Simulation summary

formula, space group, case, experimental value, method, remark, me* [m_e]
InGa2PAs2, Imm2, -, -, SCAN, -, 0.05
ZrTi3O8, Immm, "+2% biaxial strain in the (001) plane, other dimensions held", -, GFN1-xTB (tight binding), doubtful, 1.64
GeSiO4, Pmn21, -, -, DFT (r2SCAN), -, 0.40
Li4TiS4, I-42m, -, -, optB88-vdW, -, 1.08
Bi2PbSnO6, R-3, -, -, LAK, -, 0.62
Cd2SnZnO4, Amm2, -, -, PBE+D3(BJ), doubtful: the gap is so narrow that the bands may be inverted, 0.60
Li2GaAlO4, C2/m, "+2% biaxial strain in the (001) plane, other dimensions held", -, PBE+D3, -, 0.44
InScS3, P6_3/mmc, -, -, DFT (PBEsol), -, 1.06
Ga5AlN6, R3, "+1% strain along [0001], no Poisson relaxation", -, PBEsol+D3(BJ), -, 0.19
InGaO3, R32, -, -, DFT (PBE), -, 0.16
BeCd2ZnSe4, Pm, +0.75% (100) biaxial strain, -, DFT (PBE), -, 0.11
SiO2, P6222, "+2.4% biaxial strain in the (10-10) plane, other dimensions held", "SiO2 (amorphous): electron mass = 0.5 m_e (film, tunnelling effective mass, thermally grown thin oxide, Fowler-Nordheim tunnelling)", DFT (PBEsol), -, 0.51
ZrPtS4, P2/m, -, -, DFT (r2SCAN), -, 0.42
Y2Bi2Se3Te3, Cm, -1.5% (100) biaxial strain, -, PBE+D3(BJ), doubtful, 0.26
ScIn2AlO6, P-6m2, -, -, DFT (r2SCAN), -, 0.30
Pb2TiHfO6, Pmm2, -3% (001) biaxial strain, -, DFT (PBE), doubtful, 1.06
baddeleyite TiO2, -, "+1.6% (001) biaxial strain, out-of-plane dimension fixed", "unstrained TiO2 (anatase, I41/amd): electron mass = 1 m_e (approximate)", DFT (PBEsol), doubtful, 1.93
Mg3Cd3SeTe5, P3m1, +2.4% (10-10) biaxial strain, -, DFT (r2SCAN), -, 0.16
ZnAl2ZrN4, Pm, -, -, DFT (PBE), -, 0.35
HfGeO4, I-4m2, -, -, DFT (PBEsol), -, 0.50
InAlGa2O6, R3, "ε_[1-100] = +2%, uniaxial", -, DFT (PBE), -, 0.23
CuAu-ordered AlGaN2, P-4m2, -, -, DFT (PBE), -, 0.24
MgCd2SeTe2, Cm, -, -, DFT (PBE), -, 0.08
Na3Cl2Br, P-6m2, -, -, DFT (PBEsol), -, 0.37